Relaxed structures from a DFT study of O on As's site at the Ga core of the perfect 60° dislocation in GaAs (F-43m)

They can include metastable forms and reference structures, such as a clean host or a free molecule. Learned potentials proposed many of the starting structures, and made any amorphous part.

The defect in the dipole's cell (As287Ga288O, charge +1), relaxed in r2SCAN:
576
Lattice="18.9511 -19.7375 -0.8986 22.6495 19.7375 0.508 0 0 16.0337" pbc="T T T"
As 24.825 -0.429 -0.243
As 23.024 -3.704 0.009
Ga 18.335 -2.884 -0.004
Ga 25.329 -2.862 0.006
Ga 23.184 -6.168 0.139
As 16.098 -3.76 0.086
As 20.629 -16.864 0.214
Ga 23.014 -16.028 0.209
As 23.183 -13.56 0.238
As 25.604 -10.274 0.23
Ga 20.928 -9.451 0.223
As 20.877 -6.989 0.163
As 27.957 -6.917 0.202
Ga 16.262 -6.202 0.224
As 30.342 -3.431 0.168
Ga 16.111 -16.033 0.272
As 16.27 -13.58 0.332
Ga 25.549 -12.768 0.253
Ga 18.577 -12.74 0.268
As 18.622 -10.284 0.269
Ga 27.95 -9.442 0.27
Ga 30.297 -5.996 0.268
Ga 14.05 -9.496 0.389
As 14.002 -7.069 0.392
Ga 11.643 -3.014 0.419
As 11.134 -0.64 0.385
As 11.757 -10.315 0.515
Ga 32.868 -2.764 0.492
Ga 9.474 -6.363 0.625
As 7.159 -7.039 0.73
As 9.468 -3.983 0.748
As 40.408 -0.44 0.67
As 33.498 -0.339 0.733
Ga 35.907 0.436 0.7
As 36.445 2.863 0.848
Ga 5.163 -2.857 0.88
Ga 31.901 3.951 1.048
Ga 34.41 7.008 0.966
As 5.7 -0.441 1.076
Ga 8.128 0.329 1.069
Ga 1.185 0.437 1.053
As 8.817 2.741 1.139
As 32.059 6.342 1.066
As 11.313 5.999 1.249
Ga 27.551 7.103 1.244
Ga 29.811 10.295 1.171
O 29.914 3.249 1.285
Ga 11.356 3.447 1.265
Ga 13.65 6.919 1.325
As 13.655 9.441 1.272
As 27.52 9.512 1.266
Ga 15.999 10.268 1.348
Ga 25.328 13.583 1.345
Ga 25.431 3.749 1.428
As 18.406 6.151 1.407
As 25.315 6.192 1.358
Ga 20.709 6.983 1.404
As 20.667 9.443 1.377
Ga 22.97 10.282 1.354
As 23.024 12.737 1.383
As 16.06 12.757 1.353
Ga 18.42 13.553 1.398
As 25.498 16.035 1.423
As 14.445 -0.544 1.543
As 16.257 2.833 1.46
As 23.209 2.857 1.508
Ga 18.56 3.685 1.49
As 18.612 16.018 1.461
Ga 20.987 16.86 1.47
As 21.366 -0.442 1.743
As 28.35 -0.201 1.721
Ga 16.675 0.384 1.664
Ga 23.62 0.419 1.722
Ga 30.237 1.315 1.941
As 19.522 -3.716 2.023
Ga 21.797 -2.881 1.981
As 26.646 -3.587 2.054
Ga 14.933 -2.929 2.071
Ga 29.005 -2.688 2.097
Ga 19.524 -16.023 2.227
Ga 22.038 -12.729 2.242
As 22.098 -10.259 2.229
Ga 24.431 -9.438 2.223
As 17.421 -7.011 2.228
As 24.408 -6.951 2.158
Ga 19.7 -6.17 2.158
Ga 26.74 -6.096 2.18
As 17.179 -16.884 2.265
As 19.705 -13.563 2.265
Ga 15.184 -12.714 2.346
As 29.115 -10.321 2.292
Ga 17.484 -9.454 2.276
As 31.474 -6.891 2.301
As 15.196 -10.286 2.378
Ga 12.872 -6.261 2.414
As 12.749 -3.849 2.401
Ga 10.642 -9.512 2.544
Ga 33.85 -6.128 2.454
As 34.002 -3.64 2.509
As 10.614 -7.117 2.601
Ga 36.439 -2.869 2.572
As 36.944 -0.436 2.699
Ga 39.335 0.42 2.686
Ga 32.544 0.823 2.685
Ga 6.07 -6.203 2.761
Ga 8.456 -3.094 2.795
Ga 35.435 3.834 2.834
As 6.153 -3.774 2.859
As 35.535 6.239 2.949
As 33.117 3.16 2.961
As 9.043 -0.728 3.096
As 2.258 -0.42 3.05
Ga 4.639 0.434 3.079
As 5.194 2.861 3.11
Ga 7.647 3.617 3.139
Ga 28.839 3.902 3.051
Ga 31.003 7.154 3.107
As 7.755 6.109 3.162
As 28.747 6.299 3.189
Ga 10.136 6.885 3.233
As 30.964 9.543 3.155
As 12.668 2.703 3.308
Ga 12.485 10.313 3.256
Ga 26.389 10.307 3.291
As 26.424 12.74 3.336
Ga 13.145 0.232 3.426
As 26.658 2.927 3.382
Ga 14.99 3.633 3.422
As 14.878 6.12 3.354
As 21.882 6.16 3.414
Ga 17.205 6.964 3.398
Ga 24.156 7.013 3.363
As 17.178 9.442 3.362
As 24.11 9.458 3.352
Ga 19.506 10.262 3.383
As 19.568 12.727 3.4
Ga 21.897 13.562 3.398
Ga 24.426 16.883 3.444
As 19.77 2.856 3.521
Ga 22.041 3.706 3.497
As 22.09 16.019 3.463
As 17.9 -0.447 3.716
Ga 20.16 0.409 3.707
Ga 27.053 0.508 3.687
As 24.834 -0.422 3.763
As 23.025 -3.701 4.014
Ga 18.337 -2.88 4.004
Ga 25.331 -2.858 4.015
Ga 23.186 -6.167 4.146
As 16.101 -3.753 4.094
As 20.628 -16.864 4.223
Ga 23.013 -16.027 4.217
As 23.182 -13.56 4.245
As 25.604 -10.274 4.237
Ga 20.927 -9.45 4.23
As 20.878 -6.988 4.169
As 27.957 -6.915 4.209
Ga 16.269 -6.192 4.233
As 30.334 -3.429 4.183
Ga 16.082 -16.033 4.27
As 16.262 -13.58 4.336
Ga 25.549 -12.768 4.259
Ga 18.572 -12.74 4.275
As 18.62 -10.284 4.275
Ga 27.95 -9.441 4.274
Ga 30.296 -5.995 4.27
Ga 14.07 -9.473 4.4
As 14.012 -7.053 4.401
Ga 11.642 -3.017 4.427
As 11.134 -0.643 4.394
As 11.784 -10.28 4.527
Ga 32.843 -2.723 4.489
Ga 9.473 -6.368 4.634
As 7.159 -7.046 4.74
As 40.41 -0.44 4.677
As 33.382 -0.272 4.693
Ga 35.841 0.462 4.684
As 9.468 -3.987 4.756
As 36.397 2.882 4.83
Ga 5.164 -2.858 4.89
Ga 32.135 3.986 5.041
Ga 34.443 7.056 4.982
As 5.699 -0.442 5.085
Ga 8.128 0.329 5.079
Ga 1.185 0.436 5.061
As 8.816 2.741 5.149
As 29.93 3.06 5.073
As 32.128 6.371 5.081
Ga 27.572 7.039 5.246
Ga 29.812 10.288 5.185
Ga 11.357 3.447 5.275
As 11.313 5.999 5.258
Ga 13.65 6.918 5.335
As 13.656 9.441 5.281
As 27.534 9.466 5.26
Ga 25.483 3.754 5.408
As 18.407 6.15 5.417
As 25.317 6.188 5.359
Ga 20.711 6.982 5.415
As 20.668 9.442 5.388
Ga 16 10.267 5.358
Ga 22.97 10.28 5.366
As 23.024 12.735 5.394
As 16.06 12.757 5.362
Ga 18.421 13.553 5.407
Ga 25.329 13.584 5.357
As 25.497 16.035 5.434
As 16.257 2.833 5.471
As 23.244 2.862 5.498
Ga 18.559 3.685 5.502
As 18.612 16.019 5.469
Ga 20.987 16.859 5.478
As 14.445 -0.544 5.552
As 21.37 -0.439 5.749
As 28.265 -0.369 5.747
Ga 16.676 0.384 5.673
Ga 23.626 0.422 5.728
As 19.524 -3.715 6.029
Ga 21.8 -2.88 5.988
As 26.602 -3.66 6.064
Ga 14.932 -2.928 6.08
Ga 28.945 -2.782 6.119
Ga 30.255 0.877 6.104
Ga 19.51 -16.025 6.229
Ga 22.031 -12.737 6.25
As 22.088 -10.27 6.237
Ga 24.419 -9.457 6.231
As 17.423 -7.011 6.236
As 24.387 -6.979 6.166
Ga 19.701 -6.17 6.166
Ga 26.713 -6.142 6.191
As 17.161 -16.881 6.264
As 19.698 -13.567 6.272
As 29.114 -10.319 6.298
Ga 17.484 -9.457 6.286
As 31.472 -6.886 6.307
Ga 15.179 -12.724 6.359
As 15.198 -10.291 6.387
Ga 12.871 -6.26 6.424
As 12.749 -3.849 6.41
Ga 33.846 -6.113 6.453
As 33.998 -3.62 6.497
Ga 10.64 -9.514 6.555
As 10.613 -7.118 6.611
Ga 36.434 -2.857 6.572
As 36.918 -0.42 6.676
Ga 39.316 0.424 6.677
Ga 6.072 -6.208 6.769
Ga 8.457 -3.097 6.803
Ga 32.555 0.746 6.817
As 6.154 -3.778 6.867
Ga 35.446 3.799 6.881
As 33.153 3.097 7.013
As 35.535 6.218 6.961
As 9.044 -0.729 7.104
As 2.256 -0.421 7.061
Ga 4.637 0.434 7.087
As 5.19 2.861 7.119
Ga 7.644 3.617 7.147
Ga 30.999 7.125 7.11
Ga 28.765 3.878 7.152
As 7.753 6.11 7.17
As 28.733 6.285 7.231
Ga 10.135 6.886 7.24
As 30.965 9.522 7.163
As 12.672 2.704 7.318
Ga 12.484 10.316 7.262
Ga 26.402 10.284 7.288
As 26.429 12.723 7.338
Ga 13.146 0.233 7.436
As 26.604 2.899 7.423
Ga 14.996 3.634 7.434
As 14.881 6.12 7.363
As 21.89 6.156 7.421
Ga 17.209 6.963 7.409
Ga 24.165 7.005 7.375
As 17.179 9.442 7.371
As 24.117 9.451 7.359
Ga 19.508 10.261 7.393
As 19.568 12.727 7.41
Ga 21.897 13.561 7.408
As 19.786 2.857 7.526
Ga 22.062 3.702 7.497
As 22.088 16.019 7.473
Ga 24.426 16.881 7.455
As 17.902 -0.446 7.724
Ga 20.163 0.408 7.715
Ga 27.036 0.478 7.707
As 24.817 -0.443 7.775
As 23.013 -3.714 8.024
Ga 18.338 -2.88 8.012
Ga 25.317 -2.88 8.025
As 16.102 -3.753 8.102
As 20.614 -16.862 8.23
Ga 23.004 -16.029 8.225
As 25.6 -10.28 8.246
Ga 20.924 -9.456 8.24
As 20.872 -6.995 8.179
As 27.953 -6.927 8.219
Ga 16.269 -6.192 8.24
Ga 23.178 -6.178 8.155
As 30.331 -3.444 8.194
Ga 16.102 -16.034 8.293
As 16.266 -13.581 8.349
As 23.178 -13.562 8.254
Ga 25.545 -12.772 8.268
Ga 18.572 -12.742 8.286
As 18.619 -10.287 8.285
Ga 27.948 -9.448 8.284
Ga 30.294 -6.003 8.282
Ga 14.07 -9.475 8.407
As 14.012 -7.054 8.409
Ga 11.643 -3.016 8.436
As 11.135 -0.641 8.402
As 11.785 -10.284 8.534
Ga 32.863 -2.746 8.505
Ga 9.473 -6.367 8.643
As 7.161 -7.051 8.749
As 40.393 -0.432 8.677
Ga 35.897 0.446 8.715
As 9.468 -3.986 8.765
As 33.49 -0.324 8.759
Ga 5.163 -2.859 8.896
As 36.437 2.869 8.867
Ga 34.443 7.051 8.988
As 5.699 -0.443 9.092
Ga 8.128 0.328 9.086
Ga 1.173 0.439 9.064
Ga 32.119 3.978 9.052
As 32.13 6.364 9.09
As 8.816 2.741 9.155
As 29.89 3.111 9.188
Ga 29.815 10.281 9.191
Ga 11.357 3.448 9.281
As 11.313 6 9.265
Ga 13.65 6.92 9.341
Ga 27.57 7.052 9.262
As 13.654 9.443 9.288
As 27.532 9.474 9.28
Ga 25.46 3.739 9.434
As 18.414 6.149 9.426
As 25.321 6.179 9.373
Ga 20.72 6.977 9.425
As 20.674 9.439 9.396
Ga 15.997 10.274 9.362
Ga 22.978 10.275 9.374
As 23.027 12.731 9.401
As 16.056 12.766 9.364
Ga 18.417 13.561 9.412
Ga 25.335 13.568 9.363
As 25.5 16.024 9.44
As 16.272 2.835 9.482
As 23.228 2.853 9.523
Ga 18.581 3.685 9.514
As 18.606 16.028 9.471
Ga 20.982 16.865 9.483
As 14.448 -0.542 9.561
Ga 16.679 0.385 9.682
Ga 23.618 0.412 9.738
As 21.363 -0.446 9.76
As 28.268 -0.375 9.758
As 19.519 -3.719 10.039
Ga 21.793 -2.887 9.998
As 26.598 -3.668 10.072
Ga 14.934 -2.927 10.089
Ga 28.94 -2.788 10.124
Ga 30.258 0.887 10.056
Ga 19.51 -16.026 10.249
As 22.086 -10.273 10.247
Ga 24.417 -9.461 10.241
As 17.419 -7.015 10.245
As 24.384 -6.984 10.176
Ga 19.697 -6.174 10.175
Ga 26.71 -6.149 10.199
As 17.162 -16.882 10.293
As 19.696 -13.568 10.284
Ga 22.03 -12.739 10.26
As 29.114 -10.324 10.308
Ga 17.481 -9.46 10.295
As 31.472 -6.894 10.318
Ga 15.175 -12.728 10.368
As 15.196 -10.295 10.396
Ga 12.872 -6.26 10.432
As 12.75 -3.848 10.419
Ga 33.847 -6.126 10.467
As 34.003 -3.639 10.519
Ga 10.64 -9.515 10.561
As 10.614 -7.119 10.619
Ga 36.439 -2.864 10.587
As 36.946 -0.43 10.712
Ga 39.331 0.421 10.701
Ga 6.071 -6.206 10.774
Ga 8.456 -3.096 10.812
Ga 32.547 0.724 10.806
As 6.153 -3.777 10.875
Ga 35.439 3.791 10.895
As 33.147 3.079 11.022
As 35.531 6.212 10.97
As 9.043 -0.728 11.113
As 2.253 -0.42 11.06
Ga 4.635 0.433 11.092
As 5.19 2.86 11.123
Ga 31.001 7.12 11.119
Ga 7.644 3.616 11.153
As 7.753 6.108 11.178
Ga 10.134 6.884 11.249
As 30.967 9.519 11.172
As 12.671 2.704 11.324
Ga 28.764 3.896 11.262
As 28.729 6.299 11.261
Ga 12.483 10.312 11.272
Ga 26.406 10.277 11.311
Ga 13.145 0.233 11.443
Ga 14.994 3.634 11.438
As 14.88 6.121 11.37
As 21.896 6.153 11.437
Ga 17.208 6.965 11.413
Ga 24.173 7 11.386
As 17.178 9.444 11.375
As 24.119 9.447 11.372
Ga 19.507 10.263 11.396
As 19.567 12.73 11.412
As 26.431 12.718 11.354
Ga 21.896 13.563 11.412
As 19.802 2.859 11.55
As 26.609 2.9 11.454
Ga 22.086 3.7 11.533
As 22.088 16.021 11.475
Ga 24.425 16.882 11.456
As 17.903 -0.445 11.734
Ga 20.164 0.409 11.726
Ga 27.036 0.478 11.711
As 24.818 -0.446 11.781
As 23.011 -3.716 12.033
Ga 18.338 -2.88 12.022
Ga 25.316 -2.883 12.031
As 16.102 -3.753 12.111
As 20.63 -16.866 12.237
Ga 23.013 -16.03 12.233
Ga 20.921 -9.457 12.249
As 20.87 -6.997 12.188
As 27.953 -6.929 12.227
Ga 16.268 -6.194 12.25
Ga 23.176 -6.18 12.164
As 30.329 -3.449 12.2
Ga 16.078 -16.036 12.316
As 23.181 -13.563 12.262
Ga 25.547 -12.772 12.277
Ga 18.569 -12.745 12.297
As 18.615 -10.289 12.295
As 25.601 -10.281 12.255
Ga 27.948 -9.449 12.293
Ga 30.294 -6.006 12.291
As 16.259 -13.584 12.361
Ga 14.068 -9.478 12.415
As 14.011 -7.057 12.418
Ga 11.643 -3.016 12.444
As 11.134 -0.641 12.41
As 11.782 -10.288 12.542
Ga 32.859 -2.753 12.517
Ga 9.473 -6.367 12.65
As 40.412 -0.44 12.691
Ga 35.888 0.447 12.729
As 7.159 -7.044 12.754
As 9.468 -3.986 12.773
As 33.475 -0.326 12.766
Ga 5.162 -2.857 12.903
As 36.396 2.873 12.902
Ga 34.436 7.046 12.992
As 5.697 -0.441 13.099
Ga 8.126 0.329 13.093
Ga 1.186 0.436 13.075
Ga 32.119 3.957 13.063
As 32.125 6.349 13.101
As 8.815 2.742 13.163
Ga 29.811 10.29 13.191
As 29.89 3.11 13.319
Ga 11.356 3.448 13.289
As 11.312 6 13.274
Ga 13.649 6.919 13.35
Ga 27.582 7.028 13.295
As 13.654 9.442 13.298
As 27.538 9.459 13.308
As 18.409 6.151 13.432
As 25.327 6.182 13.395
Ga 20.713 6.982 13.429
As 20.668 9.443 13.401
Ga 15.999 10.268 13.371
Ga 22.971 10.28 13.378
As 23.024 12.736 13.406
As 16.06 12.757 13.375
Ga 18.42 13.554 13.421
Ga 25.329 13.583 13.366
As 25.496 16.035 13.446
As 16.26 2.833 13.486
Ga 18.563 3.685 13.515
Ga 25.54 3.749 13.489
As 18.614 16.019 13.482
Ga 20.989 16.86 13.492
As 14.446 -0.544 13.569
As 23.287 2.865 13.565
Ga 16.676 0.384 13.69
Ga 23.627 0.418 13.747
As 21.37 -0.439 13.769
As 28.25 -0.388 13.762
As 19.523 -3.717 14.049
Ga 21.799 -2.881 14.008
As 26.597 -3.67 14.081
Ga 14.933 -2.928 14.097
Ga 28.938 -2.793 14.126
Ga 30.247 0.848 14.072
Ga 19.524 -16.026 14.25
Ga 24.419 -9.459 14.249
As 24.384 -6.983 14.184
Ga 19.699 -6.172 14.185
Ga 26.71 -6.148 14.206
As 17.182 -16.886 14.289
As 19.702 -13.568 14.29
Ga 22.034 -12.737 14.267
As 22.088 -10.272 14.255
As 29.114 -10.32 14.318
Ga 17.478 -9.462 14.305
As 17.419 -7.016 14.254
As 31.473 -6.889 14.328
Ga 15.169 -12.733 14.38
As 15.189 -10.3 14.406
Ga 12.872 -6.259 14.44
As 12.749 -3.848 14.427
Ga 33.851 -6.129 14.476
As 34.011 -3.642 14.525
Ga 10.643 -9.51 14.567
As 10.614 -7.116 14.628
Ga 36.446 -2.869 14.594
As 36.955 -0.436 14.713
Ga 39.34 0.418 14.706
Ga 6.07 -6.203 14.783
Ga 8.457 -3.094 14.819
Ga 32.537 0.692 14.826
As 6.153 -3.774 14.882
Ga 35.386 3.789 14.942
As 35.517 6.205 14.979
As 9.043 -0.727 15.12
As 2.258 -0.42 15.075
Ga 4.639 0.434 15.103
As 5.193 2.861 15.134
As 33.061 3.066 15.082
Ga 30.994 7.158 15.108
Ga 7.646 3.617 15.164
As 7.754 6.11 15.187
As 30.964 9.545 15.176
As 12.669 2.704 15.332
As 28.754 6.278 15.318
Ga 10.135 6.886 15.259
Ga 12.484 10.314 15.282
Ga 26.391 10.306 15.305
Ga 14.991 3.634 15.446
As 14.879 6.12 15.378
As 21.885 6.159 15.44
Ga 17.206 6.964 15.421
Ga 24.159 7.011 15.393
As 17.178 9.442 15.385
As 24.112 9.457 15.376
Ga 19.506 10.262 15.406
As 19.568 12.728 15.424
As 26.424 12.74 15.355
Ga 21.896 13.562 15.421
Ga 13.145 0.233 15.451
As 19.776 2.855 15.544
As 26.716 2.922 15.546
Ga 22.049 3.704 15.519
Ga 28.926 3.866 15.51
As 22.089 16.02 15.488
Ga 24.426 16.883 15.468
As 17.9 -0.449 15.742
Ga 20.159 0.407 15.732
Ga 27.042 0.491 15.727
